bare (110)-oriented tungsten surface, Ru atom (bonded to 7 C, and to 3 W of the surface) of intact adsorbed (2,4-dimethylpentadienyl)(ethylcyclopentadienyl)ruthenium, coverage 0.88 per nm²
functional: r²SCAN on r²SCAN+rVV10 geometries
remark: partly dissociated, with a bond stretched by over 18%
ground-state QTAIM charge of Ru: 0.01 e
Bader charge on core-ionised Ru, counting the hole's positive charge: -0.21 e

Ru(0001) with one hcp-bound O atom per four top-layer Ru atoms (2×2 periodicity), surface Ru atom (bonded to 9 Ru, and to Cl of the adsorbate; 1.2 Å below the adsorbate-free surface's top heavy atom; one of 2 alike) beside intact adsorbed AlMeCl2, coverage 0.99 per nm²
functional: r²SCAN on r²SCAN+rVV10 geometries
ground-state QTAIM charge of Ru: 0.08 e
Bader charge on core-ionised Ru, counting the hole's positive charge: -0.20 e

cobalt disilicide (space group Fm$\bar{3}$m), cleavage along a (111) plane doped with Ru at Co sites, fluorite-type structure, 2.05 Ru per nm² or 1 per 4 primitive cells of the plane, neutral cell, cut between atomic planes 1.53 Å apart, with Si outermost on both sides, with Ru in the crystal before cleaving
functional: r²SCAN
q$_{Bader}$(Ru): -1.73 e
nearest Ru–Si separation: 2.399 Å
expansion perpendicular to the sheet: 0.06 Å

an extra Ru atom in amorphous Y2O3, charge +2, mean over cells
functional: r²SCAN
remark: a learned potential made the glass
Bader charge on the ruthenium (Ru) atom at the migration transition state: 0.90 e
net spin moment at the migration saddle point: 2 μ_B
distance between Ru and the closest neighboring atom in the activated state of migration: 1.94 Å
deformation energy of the glass at the diffusion transition state: 2.66 eV

Mo3Si (space group Pm-3n), interstitial Ru
functional: r²SCAN
q$_{Bader}$(Ru): -1.64 e
μ(Ru): 0 μ_B
defect relaxation volume: 22.4 Å^3
nearest Ru–Si separation: 2.11 Å
nearest Ru–Mo separation: 2.44 Å

Mo$_{3}$Al (space group Pm$\bar{3}$n), vacancy-assisted Ru migration, on Mo's site, paired with a vacancy of Mo
functional: r²SCAN
q$_{Bader}$(Ru) at the transition state: -1.33 e
μ(Ru) at the transition state: 0 μ_B
saddle-point relaxation volume: -2.3 Å^3
d$_{min}$(Ru-Mo) at the TS: 2.43 Å
d$_{min}$(Ru-Al) at the TS: 2.65 Å

wurtzite gallium mononitride, Ru interstitial, charge 0, atom: Ru with 3 N at 1.82 to 2.25 Å and 6 Ga at 2.25 to 2.73 Å, part of the defect
functional: r²SCAN
remark: the ground state's spin is unsure
Ru Bader charge q (ground state): 0.01 e

extra Ru atom in amorphous sp²-bonded BN, charge 0, mean over cells
functional: r²SCAN
remark: the glass is a bond-switching model
Bader net charge q$_{B}$ of Ru at the initial site of the migration path: 0.48 e
initial-state total magnetic moment for migration: 1.3 μ_B
Ru nearest-neighbor distance before migration: 2.07 Å
host strain energy at the start of the migration path: 0.99 eV